Simulation summary

formula  space group  theory  result
AlAuS2  I-42d  r²SCAN  formation energy -0.71 eV per atom
Th4KAs5  R-3m  r²SCAN  magnetic moment 0.00 μB per atom